Simulation summary

## Y2RhAs2 (10-14) (space group P63/mmc, hexagonal)
r2SCAN results
surface energy γ: 0.97 J/m2

## Na15LiRh8F48 (0001) (space group P3, trigonal)
r2SCAN results
surface energy γ: 0.27 J/m2

## ScCoGa5 (100) (space group P4/mmm, tetragonal), non-spin-polarized
r2SCAN results
surface energy γ: 1.33 J/m2

## Li3Ti7Ir7Cu3Ga3Sb4 (space group R3), (11-23) surface
r2SCAN results
remark: may be polar
surface energy γ: 1.74 J/m2

## Na15CuMo8O32 (21-31) (space group R-3m, rhombohedral)
r2SCAN results
remark: may be polar
surface energy γ: 0.64 J/m2

## BSCl (210) (space group Pnma, orthorhombic)
r2SCAN+rVV10 results
surface energy γ: 0.22 J/m2

## CsCl-type TiRe (110)
r2SCAN results
surface energy γ: 2.92 J/m2

## LiYCuAl (210) (space group F-43m, cubic)
r2SCAN results
surface energy γ: 1.28 J/m2

## Pt3Au (0001) (space group R3m, rhombohedral)
r2SCAN results
surface energy γ: 0.98 J/m2

## Ag15CuTa15NbO48 (001) (space group P1, triclinic)
r2SCAN results
remark: may be polar
surface energy γ: 1.21 J/m2

## chalcopyrite ZnSnP2 (103) (space group I-42d, tetragonal)
r2SCAN+rVV10 results
surface energy γ: 1.05 J/m2

## LaPt3Au2 (space group R3m), (11-20) surface
r2SCAN results
surface energy γ: 1.36 J/m2

## HoCoSi (space group Pnma), (101) surface
r2SCAN results
surface energy γ: 1.27 J/m2

## TaZnCN (space group P3m1), (01-11) surface
r2SCAN results
surface energy γ: 1.17 J/m2

## Ti4Ge3 (321) (space group I-43d, cubic)
PBEsol results
surface energy γ: 2.10 J/m2

## Ag16PbMg7Ge8Se32 (1-10) (space group P1, triclinic)
r2SCAN results
surface energy γ: 0.38 J/m2

## Ba6Mg23 (space group Fm-3m), (331) surface
PBEsol results
surface energy γ: 0.68 J/m2

## InAlP2 (320) (space group Pna21, orthorhombic)
r2SCAN results
surface energy γ: 0.79 J/m2

## Mg5InAl9Te20 (130) (space group I-4, tetragonal)
r2SCAN+rVV10 results
remark: may be polar
surface energy γ: 0.58 J/m2

## CuHf2N3 (10-17) (space group R-3m, rhombohedral)
r2SCAN results
surface energy γ: 1.62 J/m2

## Ni3Ru2Al6 (001) (space group Immm, orthorhombic), non-spin-polarized
r2SCAN results
surface energy γ: 2.06 J/m2

## WBO4 (101) (space group I41/amd, tetragonal)
r2SCAN+U results
surface energy γ: 1.05 J/m2

## In4Hf3O12 (20-1) (space group P-1, triclinic)
r2SCAN results
surface energy γ: 1.08 J/m2

## AgScHfSe4 (110) (space group P4122, tetragonal)
r2SCAN results
surface energy γ: 0.47 J/m2

## BaSr3O4 (110) (space group Pm-3m, cubic)
r2SCAN results
surface energy γ: 0.76 J/m2

## Mg3Pt5B (111) (space group Pmc21, orthorhombic)
r2SCAN results
surface energy γ: 1.66 J/m2

## Y9Co8Ga2Al5 (10-2) (space group Pm, monoclinic)
r2SCAN results
surface energy γ: 1.17 J/m2

## Ni2V2O7 (10-1) (space group P21/c, monoclinic)
r2SCAN+U results
surface energy γ: 0.75 J/m2

## LuAg4Sc3S8 (space group P3m1), (01-11) surface
r2SCAN results
surface energy γ: 0.50 J/m2

## HgZn17PdTe18 (010) (space group Pmn21, orthorhombic)
r2SCAN results
surface energy γ: 0.24 J/m2

## TmHfN2 (space group P63/mmc), (20-21) surface
r2SCAN results
surface energy γ: 1.98 J/m2

## Pt3Ag2Au4 (100) (space group Cm, monoclinic)
r2SCAN results
surface energy γ: 1.19 J/m2